First-principles data

Compound, Space group, Case, Theory, Remark, Result
diamond cubic Si, Fd-3m, "Rh on Si's site, charge 0, spin 1/2, about C3v symmetry, nucleus: Si with 4 Si at 2.35 to 2.36 Å, 5.88 Å from the atom with the most spin, mean of 3 alike", PBEsol on HSE06 geometries, sensitive to the k-mesh, atomic spin population (Voronoi partitioning) 0.011 electrons
monoclinic HfO2, P21/c, "interstitial W, charge -3, spin 1/2, about C1 symmetry, nucleus: Hf with 7 O at 2.05 to 2.24 Å, 4.4 Å from the atom with the most spin", DD-PBE0 on HSE06 geometries, this charge is never the stable one, atomic spin population (Voronoi partitioning) 0.007 electrons
4H-SiC, "P63mc, hexagonal", "Ti(Si) defect, 4H polytype, charge -1, spin 1/2, on the quasi-cubic site of Si, about C1 symmetry, nucleus: Si with 4 C at 1.84 to 1.90 Å, 3.18 Å from the atom with the most spin, the higher in isotropic coupling's size of 2 such", r²SCAN on HSE06 geometries, not fully relaxed; sensitive to the k-mesh, atomic spin population (Voronoi partitioning) 0.019 electrons
β-Si3N4, -, "P(Si)–O(i) complex, charge 0, spin 1/2, about Cs symmetry, nucleus: Si with 4 N at 1.73 to 1.74 Å, 3.35 Å from the atom with the most spin, mean of 2 alike", DFT-HSE06, -, atomic spin population (Voronoi partitioning) 0.000 electrons; d contribution to the site's PAW-sphere spin magnetisation 0.001 electrons